With r²SCAN, we obtain for CaPdZnGe2 (I-4m2) a nearest neighbours (Ge–Ge) of 2.46 Å, a nearest neighbours (Pd–Ge) of 2.53 Å, a nearest neighbours (Zn–Ge) of 2.53 Å and a nearest neighbours (Ca–Ge) of 3.20 Å.
With r²SCAN+rVV10, we obtain for C13H6HgN4OS2 (C2/c, No. 15) a nearest neighbours (C–H) of 1.08 Å, a nearest neighbours (C–N) of 1.17 Å, a nearest neighbours (C–O) of 1.21 Å, a nearest neighbours (C–C) of 1.38 Å, a nearest neighbours (C–S) of 1.66 Å and a nearest neighbours (Hg–S) of 2.45 Å.
With r²SCAN+rVV10, we obtain for Cs2SnSeS2 (C2/m, No. 12) a nearest neighbours (Sn–S) of 2.34 Å, a nearest neighbours (Sn–Se) of 2.46 Å and a nearest neighbours (Cs–S) of 3.38 Å.
Calculations on cubic Rb3Bi (Fm-3m) with r²SCAN+rVV10 yield a nearest neighbours (Rb–Bi) of 3.85 Å and a nearest neighbours (Rb–Rb) of 3.85 Å.